Computed values

Cs3OCl [P63/mmc]
functional: SevenNet-l3i5 (machine-learned potential)
highest Γ-point phonon frequency of the simulation cell: 260.3 cm⁻¹

KAgAlF5 [Pmmm]
functional: PET-MAD-S 1.6 (machine-learned potential)
highest Γ-point phonon frequency of the simulation cell: 648.0 cm⁻¹

ordered In₀.₇₅Al₀.₁₂₅Ga₀.₁₂₅Se [P4̄2m, No. 111]
functional: PET-OMAD-S (machine-learned potential)
highest Γ-point phonon frequency of the simulation cell: 344.6 cm⁻¹

InGaAl3B3N8 [Pm]
functional: DFT (PBEsol)
highest Γ-point phonon frequency of the simulation cell: 1088 cm⁻¹
hole effective mass (harmonic mean over directions): 0.709 m0

Li₂SO [P6₃mc, No. 186]
functional: MACE-MPA-0 (machine-learned potential)
highest Γ-point phonon frequency of the simulation cell: 718.0 cm⁻¹

NaC [Immm, No. 71]
functional: DFT (PBEsol)
highest Γ-point phonon frequency of the simulation cell: 1869 cm⁻¹

AuAg [P6₃/mmc, No. 194]
functional: PET-OMat-S (machine-learned potential)
highest Γ-point phonon frequency of the simulation cell: 152.6 cm⁻¹
alloy formation energy referenced to the P63/mmc phases of gold and silver: -49.23 meV/atom

MgGe₃O₄, two-dimensional structure
functional: r2SCAN meta-GGA
highest Γ-point phonon frequency of the simulation cell: 666.2 cm⁻¹

ordered Al₀.₂₅In₀.₅Ga₀.₂₅As [P4̄2m, No. 111]
functional: PET-OMAD-S+D3(BJ) (machine-learned potential)
highest Γ-point phonon frequency of the simulation cell: 341.6 cm⁻¹
formation energy referenced to the P4̄3m phases of In₃GaAs₄ and Al₃GaAs₄: 6.159 meV/atom

WHfN₂O₂ [C2/m, No. 12]
functional: MACE-MPA-0+D3(BJ) (machine-learned potential)
highest Γ-point phonon frequency of the simulation cell: 864.1 cm⁻¹

Al3GaP4 [P-43m]
functional: DFT (PBEsol)
highest Γ-point phonon frequency of the simulation cell: 433.7 cm⁻¹
formation energy referenced to the F4̄3m phases of GaP and AlP: 3.120 meV/atom

In₃YAs₂Br₆ [Fmmm, No. 69]
functional: MACE-MPA-0 (machine-learned potential)
highest Γ-point phonon frequency of the simulation cell: 193.6 cm⁻¹

cubic TiBaO₃
functional: r2SCAN meta-GGA
highest Γ-point phonon frequency of the simulation cell: 748.8 cm⁻¹

SnZrHf₆O₁₆ [Amm2, No. 38]
functional: MACE-MPA-0 (machine-learned potential)
highest Γ-point phonon frequency of the simulation cell: 715.1 cm⁻¹

Se₇S [I4/mmm, No. 139]
functional: PET-OMat-S (machine-learned potential)
highest Γ-point phonon frequency of the simulation cell: 186.4 cm⁻¹

ordered K₁.₅Na₀.₅Ga₃ [I4mm, No. 107]
functional: PET-MAD-S 1.6 (machine-learned potential)
highest Γ-point phonon frequency of the simulation cell: 274.8 cm⁻¹

GeHfSiO6 [P2]
functional: SevenNet-l3i5 (machine-learned potential)
highest Γ-point phonon frequency of the simulation cell: 1055 cm⁻¹

Sn₄MgSe₃Te₂ [Cm, No. 8]
functional: SevenNet-0 (machine-learned potential)
highest Γ-point phonon frequency of the simulation cell: 200.7 cm⁻¹

ordered Sn₀.₂₅Si₀.₇₅ [P4̄m2, No. 115]
functional: DFT (PBEsol)
highest Γ-point phonon frequency of the simulation cell: 453.7 cm⁻¹
alloy formation energy referenced to the Fd3̄m phases of silicon and tin: 114.4 meV/atom

La2Zn6Pb3Si [P-6m2]
functional: PET-OMat-S (machine-learned potential)
highest Γ-point phonon frequency of the simulation cell: 208.8 cm⁻¹

As₂S₂Se [I4₁md, No. 109]
functional: PET-OMat-S+D3(BJ) (machine-learned potential)
remark: doubtful: it relaxed to a cell whose proportions differ from the given one's by over 8%
highest Γ-point phonon frequency of the simulation cell: 370.9 cm⁻¹

ordered AlP₀.₅Sb₀.₅ [Cm, No. 8]
functional: DFT (PBE)
highest Γ-point phonon frequency of the simulation cell: 405.4 cm⁻¹

SbAs [R3m]
functional: AM05
highest Γ-point phonon frequency of the simulation cell: 202.4 cm⁻¹

Bi₃SbS₆, two-dimensional structure
functional: DFT (PBE)
highest Γ-point phonon frequency of the simulation cell: 300.7 cm⁻¹
mixing energy relative to isostructural Sb₂S₃ and Bi₂S₃ sheets: 11.51 meV/atom

Hg₃MgSO₃ [P3m1, No. 156]
functional: DFT (PBEsol)
highest Γ-point phonon frequency of the simulation cell: 529.3 cm⁻¹

PbTiO3 [I4/mcm]
functional: DFT (PBEsol)
highest Γ-point phonon frequency of the simulation cell: 788.6 cm⁻¹

TiHfPbMgO₆ [R3m, No. 160]
functional: DFT (PBE)
highest Γ-point phonon frequency of the simulation cell: 815.0 cm⁻¹
hole effective mass (harmonic mean over directions): 1.709 m0

HfPbSrBaO₆ [F4̄3m, No. 216]
functional: MACE-MPA-0 (machine-learned potential)
highest Γ-point phonon frequency of the simulation cell: 748.1 cm⁻¹

Zn4SnGe3O12 [Cm]
functional: rigid-ion Morse (force field)
highest Γ-point phonon frequency of the simulation cell: 1038 cm⁻¹

ordered Mo₀.₅W₀.₅O₃ [P4mm, No. 99]
functional: DFT (PBEsol)
highest Γ-point phonon frequency of the simulation cell: 999.1 cm⁻¹

Cs2Pt3Se4 [Fmmm]
functional: DFT (PBEsol)
highest Γ-point phonon frequency of the simulation cell: 238.3 cm⁻¹

Ge₂ScBiSeTe₄ [Cm, No. 8]
functional: PET-OMat-S (machine-learned potential)
highest Γ-point phonon frequency of the simulation cell: 204.7 cm⁻¹